CH₃F on clean Si(100)-p(2×2) with buckled dimers, coverage 0.85 per nm², intact
functional: ωB97M-V//r2SCAN+rVV10
remark: the same calculation in r2SCAN+rVV10 missed its lab check
adsorption energy, defined as E(adsorbate/surface) − E(surface) − E(free adsorbate): -0.62 eV

CH₃CHCH₂* on the N-terminated ε-TaN(10-11) surface
functional: rev-vdW-DF2
remark: this method missed its lab check
energy of adsorption (negative = exothermic): -2.08 eV
formation energy with CH₄(g) and H₂(g) as reference states: 0.75 eV

AlMe3 adsorbed on the bare (100) surface of MgO, coverage 0.71 per nm², intact
functional: HSE06-D3//r2SCAN+rVV10
remark: not checked against measurements; counts from the monomer, though the vapour can be largely dimers
adsorption energy, defined as E(adsorbate/surface) − E(surface) − E(free adsorbate): -2.31 eV

Hf(MeCp)2Me(OMe) adsorbed on hydroxylated monoclinic ZrO2(-111), with 4.5 bridging OH per nm², coverage 0.75 per nm², intact
functional: RPBE-D3//r2SCAN+rVV10
remark: not checked against measurements
adsorption energy, defined as E(adsorbate/surface) − E(surface) − E(free adsorbate): -1.38 eV

octafluorocyclobutane adsorbed on TiN(111), with a full layer of O in the places of the next N, coverage 1.08 per nm², intact
functional: rev-vdW-DF2
remark: not checked against measurements; an idealized termination
adsorption energy, defined as E(adsorbate/surface) − E(surface) − E(free adsorbate): -0.30 eV

HBr adsorbed on bare hexagonal La2O3(0001), coverage 0.83 per nm², intact
functional: r2SCAN+rVV10
remark: not checked against measurements; at best metastable, as a reacted form is lower in r2SCAN+rVV10
adsorption energy, defined as E(adsorbate/surface) − E(surface) − E(free adsorbate): -0.32 eV

acetic acid adsorbed on bare monoclinic HfO2(001), coverage 0.95 per nm², intact
functional: RPA+rSE@PBEsol//r2SCAN+rVV10
remark: not checked against measurements; the surface is metastable, as it has a lower form; at best metastable, as a reacted form is lower in r2SCAN+rVV10; a bond of the surface opens
adsorption energy, defined as E(adsorbate/surface) − E(surface) − E(free adsorbate): -2.80 eV

CH₄ on δ-Ni₂Si(100), Ni-terminated, in the b < a < c axis setting
functional: optB88-vdW//rev-vdW-DF2
remark: the same calculation in rev-vdW-DF2 missed its lab check
energy of adsorption (negative = exothermic): -0.26 eV

SiHCl₃ adsorption on the bare alpha-quartz SiO₂(0001) slab capped by siloxane bridges, coverage 0.70 per nm², intact
functional: r2SCAN+rVV10
remark: not checked against measurements
adsorption energy, defined as E(adsorbate/surface) − E(surface) − E(free adsorbate): -0.32 eV

tBuCOOH adsorbed on amorphous Si2N2O with 1.7 NH2, 3.4 OH and 3.4 NH per nm², coverage 0.85 per nm², intact
functional: RPBE-D3//r2SCAN+rVV10
remark: not checked against measurements; one small patch, and a learned potential made the glass; the surface is metastable, as it has a lower form
adsorption energy, defined as E(adsorbate/surface) − E(surface) − E(free adsorbate): -1.02 eV

SiH₄ on an initially clean (110) surface of In₀.₅Ga₀.₅As, coverage 0.69 per nm², intact
functional: rev-vdW-DF2//r2SCAN+rVV10
remark: the same calculation in r2SCAN+rVV10 missed its lab check; the alloy is an ordered stand-in
adsorption energy, defined as E(adsorbate/surface) − E(surface) − E(free adsorbate): -0.28 eV

C2H6 adsorbed on Si0.5Ge0.5(100), with OH on each dimer's Si and H on its Ge, on alternate sides of the row, coverage 0.82 per nm², intact
functional: RPBE-D3//r2SCAN+rVV10
remark: not checked against measurements; one random arrangement of the alloy
adsorption energy, defined as E(adsorbate/surface) − E(surface) − E(free adsorbate): -0.22 eV

Ti(NMe2)4 adsorbed on β-Si3N4(0001) with 6.0 OH and 6.0 NH per nm², coverage 0.67 per nm², intact
functional: RPBE-D3//r2SCAN+rVV10
remark: not checked against measurements; the surface is metastable, as it has a lower form; at best metastable, as a reacted form is lower in r2SCAN+rVV10
adsorption energy, defined as E(adsorbate/surface) − E(surface) − E(free adsorbate): -0.87 eV

adsorbed ZrCl₄ on clean anatase-TiO₂(101), coverage 0.86 per nm², intact
functional: r2SCAN+rVV10
remark: not checked against measurements
adsorption energy, defined as E(adsorbate/surface) − E(surface) − E(free adsorbate): -2.67 eV

HCl on Si-terminated tetragonal MoSi₂(112) at an initial Si adatom coverage of 7.3 × 10¹⁴ cm⁻², 1.24 nm² cell
functional: rev-vdW-DF2
remark: this method missed its lab check on clean surfaces; the search may have missed a lower arrangement of the layer
energy of adsorption (negative = exothermic): -0.39 eV
coverage-induced change in adsorption energy from the clean surface (positive if weaker): -0.12 eV

B(OEt)3 adsorbed on hydroxylated α-Al2O3(0001), with 15.3 bridging OH per nm², coverage 0.73 per nm², intact
functional: RPBE-D3//r2SCAN+rVV10
remark: not checked against measurements
adsorption energy, defined as E(adsorbate/surface) − E(surface) − E(free adsorbate): -1.02 eV